Simulation summary

Crystal & Symmetry & System & Functional & On-site force constant of F (softest direction) [eV/Å²] & On-site force constant of F (intermediate direction) [eV/Å²] & On-site force constant of F (stiffest direction) [eV/Å²] \\
\hline
alpha-Al2O3 & R-3c & F on O's site, charge +1 & GGA-PBEsol & 6.2 & 8.7 & 11.5 \\